Computed values

| Crystal | System | Functional | Remark | Result |
|---|---|---|---|---|
| α-cristobalite SiO2(101) with 4.9 single silanols per nm² | reaction O-SiMe3* + BCl3 → O-BCl2* + SiMe3Cl (inhibitor's displacement; following O-H* + SiMe3(NMe2) → O-SiMe3* + HNMe2; the grafted Si is bonded to one O of the surface), 1.63 nm² cell | transition-state theory on r2SCAN+rVV10 | not checked against measurements | log10 of the rate of crossing the barrier in s⁻¹ (from the gas at 1 Torr, per free site, 100 °C) -17.1; log10 of the rate of crossing the barrier in s⁻¹ (from the gas at 1 Torr, per free site, 200 °C) -13.6; log10 of the rate of crossing the barrier in s⁻¹ (from the gas at 1 Torr, per free site, 300 °C) -11.4; log10 of the rate of crossing the barrier in s⁻¹ (from the gas at 1 Torr, per free site, 400 °C) -9.7; log10 of the rate constant of crossing the barrier in s⁻¹ (from the adsorbed state, 100 °C) -13.0; log10 of the rate constant of crossing the barrier in s⁻¹ (from the adsorbed state, 200 °C) -7.9 |
| Si(100)-(2×1), with one H on each dimer atom | etch step (*Si)2(*SiH)SiH + Br2(g) → (*Si)2SiHBr + *SiHBr (Br2 breaking the Si-Si dimer bond), 1.18 nm² cell | transition-state theory on RPBE//r2SCAN+rVV10 | r2SCAN+rVV10 missed its lab check on barriers; a lower path may exist | log10 of the rate of crossing the barrier in s⁻¹ (from the gas at 1 Torr, per free site, 25 °C) -7.0; log10 of the rate of crossing the barrier in s⁻¹ (from the gas at 1 Torr, per free site, 250 °C) -3.0; log10 of the rate of crossing the barrier in s⁻¹ (from the gas at 1 Torr, per free site, 600 °C) -0.7 |
| hydroxylated m-HfO₂(-111) with 2.3 terminal and 2.3 bridging OH groups per nm² | reaction O-MoO2Cl* + H2O → O-MoO2(OH)* + HCl (co-reactant's ligand exchange; following O-H* + MoO2Cl2 → O-MoO2Cl* + HCl; the grafted Mo is bonded to two O of the surface), 1.31 nm² supercell | transition-state theory on RPBE//r2SCAN+rVV10 | r2SCAN+rVV10 missed its lab check on barriers; a higher saddle may lie on the way; the barrier may be largely the molecule's release from another site | log10 of the rate of crossing the barrier in s⁻¹ (from the gas at 1 Torr, per free site, 300 °C) -4.2; log10 of the rate of crossing the barrier in s⁻¹ (from the gas at 1 Torr, per free site, 400 °C) -3.3; log10 of the rate constant of crossing the barrier in s⁻¹ (from the adsorbed state, 100 °C) -5.9; log10 of the rate constant of crossing the barrier in s⁻¹ (from the adsorbed state, 200 °C) -1.9; log10 of the rate constant of crossing the barrier in s⁻¹ (from the adsorbed state, 300 °C) 0.8; log10 of the rate constant of crossing the barrier in s⁻¹ (from the adsorbed state, 400 °C) 2.7 |
| β-Si₃N₄(0001) substrate with reactive-site densities of 6.0 NH₂/nm² and 6.0 NH/nm² | reaction N-H* + Si2Cl6 → N-SiCl3* + SiHCl3 (first ligand exchange; SiCl3 = trichlorosilyl), 1.50 nm² supercell | transition-state theory on ωB97M-V//r2SCAN+rVV10 | r2SCAN+rVV10 missed its lab check on barriers; a higher saddle may lie on the way | log10 of the rate of crossing the barrier in s⁻¹ (from the gas at 1 Torr, per free site, 100 °C) -3.6; log10 of the rate of crossing the barrier in s⁻¹ (from the gas at 1 Torr, per free site, 200 °C) -2.9; log10 of the rate of crossing the barrier in s⁻¹ (from the gas at 1 Torr, per free site, 300 °C) -2.4; log10 of the rate of crossing the barrier in s⁻¹ (from the gas at 1 Torr, per free site, 400 °C) -2.0 |
| H-terminated Ge(110) except at the reaction site | reaction PH3(g) → PH2* + H* (dissociative adsorption) at two bonded surface atoms (bare Ge and bare Ge), 1.36 nm² supercell | transition-state theory on HSE06-D3(BJ)//r2SCAN+rVV10 with a ωB97M-V cluster correction | r2SCAN+rVV10 missed its lab check on barriers | log10 of the rate of crossing the barrier in s⁻¹ (from the gas at 1 Torr, per free site, 300 °C) -0.5; log10 of the rate of crossing the barrier in s⁻¹ (from the gas at 1 Torr, per free site, 400 °C) -0.1; log10 of the rate of crossing the barrier in s⁻¹ (from the gas at 1 Torr, per free site, 500 °C) 0.2; log10 of the rate constant of crossing the barrier in s⁻¹ (from the adsorbed state, 300 °C) 2.6; log10 of the rate constant of crossing the barrier in s⁻¹ (from the adsorbed state, 400 °C) 4.1; log10 of the rate constant of crossing the barrier in s⁻¹ (from the adsorbed state, 500 °C) 5.1 |
| clean α-Al₂O₃(0001) | etch step CH3Cl(g) → CH3 (on 1 O) + Cl (on 1 Al) (CH3Cl breaking its C-Cl bond), 1.37 nm² supercell | transition-state theory on RPBE//r2SCAN+rVV10 | not checked against measurements | log10 of the rate of crossing the barrier in s⁻¹ (from the gas at 1 Torr, per free site, 250 °C) -8.2; log10 of the rate of crossing the barrier in s⁻¹ (from the gas at 1 Torr, per free site, 600 °C) -4.2; log10 of the rate constant of crossing the barrier in s⁻¹ (from the adsorbed state, 25 °C) -9.1; log10 of the rate constant of crossing the barrier in s⁻¹ (from the adsorbed state, 250 °C) -0.1; log10 of the rate constant of crossing the barrier in s⁻¹ (from the adsorbed state, 600 °C) 4.7 |
| H-passivated Si(001)-(2×1) | reaction GaCl3(g) + H* → GaCl2* + HCl(g) (exchange with a surface group; the two bonds swap partners) at a surface Ge atom next to Si, 2.36 nm² supercell | transition-state theory on r2SCAN+rVV10 | not checked against measurements | log10 of the rate of crossing the barrier in s⁻¹ (from the gas at 1 Torr, per free site, 400 °C) -0.8; log10 of the rate of crossing the barrier in s⁻¹ (from the gas at 1 Torr, per free site, 600 °C) 0.0; log10 of the rate of crossing the barrier in s⁻¹ (from the gas at 1 Torr, per free site, 800 °C) 0.5; log10 of the rate of crossing the barrier in s⁻¹ (from the gas at 1 Torr, per free site, 1000 °C) 0.9; log10 of the rate constant of crossing the barrier in s⁻¹ (from the adsorbed state, 400 °C) 5.4; log10 of the rate constant of crossing the barrier in s⁻¹ (from the adsorbed state, 600 °C) 7.2 |
| otherwise clean GaN(10-10), strained by −3.0% in its plane | reaction NH3(g) + CH3* → NH2* + CH4(g) (exchange with a surface group; the molecule's H atom bonds to the surface group's C atom, and the rest of the molecule stays on the surface) at a surface Ga atom, a neighbouring N bears H, 1.24 nm² cell | transition-state theory on rev-vdW-DF2//r2SCAN+rVV10 | not checked against measurements | log10 of the rate of crossing the barrier in s⁻¹ (from the gas at 1 Torr, per free site, 700 °C) 2.2; log10 of the rate of crossing the barrier in s⁻¹ (from the gas at 1 Torr, per free site, 900 °C) 2.2; log10 of the rate of crossing the barrier in s⁻¹ (from the gas at 1 Torr, per free site, 1100 °C) 2.3; log10 of the rate constant of crossing the barrier in s⁻¹ (from the adsorbed state, 700 °C) 5.6; log10 of the rate constant of crossing the barrier in s⁻¹ (from the adsorbed state, 900 °C) 6.9; log10 of the rate constant of crossing the barrier in s⁻¹ (from the adsorbed state, 1100 °C) 7.9 |
| hydroxylated β-Ga2O3(010), with 5.8 terminal OH and 5.8 bridging OH per nm² | reaction O-H* + Si2Cl6 → O-Si(SiCl3)Cl2* + HCl (first ligand exchange; SiCl3 = trichlorosilyl), 1.37 nm² cell | transition-state theory on rev-vdW-DF2//r2SCAN+rVV10 | r2SCAN+rVV10 missed its lab check on barriers; a lower path may exist | log10 of the rate of crossing the barrier in s⁻¹ (from the gas at 1 Torr, per free site, 200 °C) 4.0; log10 of the rate of crossing the barrier in s⁻¹ (from the gas at 1 Torr, per free site, 300 °C) 3.1; log10 of the rate of crossing the barrier in s⁻¹ (from the gas at 1 Torr, per free site, 400 °C) 2.5; log10 of the rate constant of crossing the barrier in s⁻¹ (from the adsorbed state, 100 °C) 11.3; log10 of the rate constant of crossing the barrier in s⁻¹ (from the adsorbed state, 200 °C) 11.6; log10 of the rate constant of crossing the barrier in s⁻¹ (from the adsorbed state, 300 °C) 11.8 |
| H-precovered 4H-SiC(000-1) surface with bilayer steps, bare only where the reaction needs open sites | reaction SiCl3CH3(g) → SiCl2CH3* + Cl* (dissociative adsorption) at two neighbouring atoms of a step's edge (bare Si and bare Si), 2.62 nm² supercell | transition-state theory on RPBE//r2SCAN+rVV10 | r2SCAN+rVV10 missed its lab check on barriers; a barrierless path may exist; a higher saddle may lie on the way; a spin crossing wasn't calculated; a structure isn't fully relaxed; its electronic state is in doubt | log10 of the rate of crossing the barrier in s⁻¹ (from the gas at 1 Torr, per free site, 1100 °C) -1.0; log10 of the rate of crossing the barrier in s⁻¹ (from the gas at 1 Torr, per free site, 1350 °C) -0.5; log10 of the rate of crossing the barrier in s⁻¹ (from the gas at 1 Torr, per free site, 1600 °C) 0.0 |
| α-AlF₃(01-12) with an added AlF₃ monomer | ligand transfer F* + BCl3 → Cl* + BFCl2, which hands Cl to the added Al atom (originally bonded to 5 F; already with 2 Cl in place of as many F), 1.92 nm² supercell | transition-state theory on rev-vdW-DF2//r2SCAN+rVV10 | r2SCAN+rVV10 missed its lab check on barriers; a higher saddle may lie on the way; the barrier may be largely the molecule's release from another site | log10 of the rate of crossing the barrier in s⁻¹ (from the gas at 1 Torr, per free site, 150 °C) -6.2; log10 of the rate of crossing the barrier in s⁻¹ (from the gas at 1 Torr, per free site, 250 °C) -4.8; log10 of the rate of crossing the barrier in s⁻¹ (from the gas at 1 Torr, per free site, 350 °C) -3.8; log10 of the rate constant of crossing the barrier in s⁻¹ (from the adsorbed state, 150 °C) -3.0; log10 of the rate constant of crossing the barrier in s⁻¹ (from the adsorbed state, 250 °C) 0.2; log10 of the rate constant of crossing the barrier in s⁻¹ (from the adsorbed state, 350 °C) 2.3 |
| otherwise H-covered Si(001)-2×1, with one Sn atom just under the site | reaction SiH2Cl2(g) → SiH2Cl* + Cl* (dissociative adsorption) at the two atoms of one dimer (bare Si and bare Si), 2.36 nm² cell | transition-state theory on r2SCAN+rVV10 | this method missed its lab check on barriers | log10 of the rate of crossing the barrier in s⁻¹ (from the gas at 1 Torr, per free site, 400 °C) 3.1; log10 of the rate of crossing the barrier in s⁻¹ (from the gas at 1 Torr, per free site, 600 °C) 2.7; log10 of the rate of crossing the barrier in s⁻¹ (from the gas at 1 Torr, per free site, 800 °C) 2.5; log10 of the rate of crossing the barrier in s⁻¹ (from the gas at 1 Torr, per free site, 1000 °C) 2.4; log10 of the rate constant of crossing the barrier in s⁻¹ (from the adsorbed state, 400 °C) 11.3; log10 of the rate constant of crossing the barrier in s⁻¹ (from the adsorbed state, 600 °C) 11.4 |
| bare (-111) surface of monoclinic ZrO₂ | etch step CF4(g) → CF3 (on 1 O) + F (on 1 Zr) (CF4 breaking its C-F bond), 1.33 nm² supercell | transition-state theory on r2SCAN+rVV10 | not checked against measurements | log10 of the rate of crossing the barrier in s⁻¹ (from the gas at 1 Torr, per free site, 25 °C) -26.7; log10 of the rate of crossing the barrier in s⁻¹ (from the gas at 1 Torr, per free site, 250 °C) -14.3; log10 of the rate of crossing the barrier in s⁻¹ (from the gas at 1 Torr, per free site, 600 °C) -7.4; log10 of the rate constant of crossing the barrier in s⁻¹ (from the adsorbed state, 25 °C) -22.3; log10 of the rate constant of crossing the barrier in s⁻¹ (from the adsorbed state, 250 °C) -7.5; log10 of the rate constant of crossing the barrier in s⁻¹ (from the adsorbed state, 600 °C) 0.3 |
| bare GaAs(110) | etch step HF(g) → F (on 1 Ga) + H (on 1 As) (HF splitting its H-F bond, starting over Ga and As), 1.35 nm² cell | transition-state theory on HSE06-D3(BJ)//r2SCAN+rVV10 | not checked against measurements | log10 of the rate of crossing the barrier in s⁻¹ (from the gas at 1 Torr, per free site, 250 °C) 4.1; log10 of the rate of crossing the barrier in s⁻¹ (from the gas at 1 Torr, per free site, 600 °C) 3.6; log10 of the rate constant of crossing the barrier in s⁻¹ (from the adsorbed state, 25 °C) 7.1; log10 of the rate constant of crossing the barrier in s⁻¹ (from the adsorbed state, 250 °C) 9.3; log10 of the rate constant of crossing the barrier in s⁻¹ (from the adsorbed state, 600 °C) 10.6 |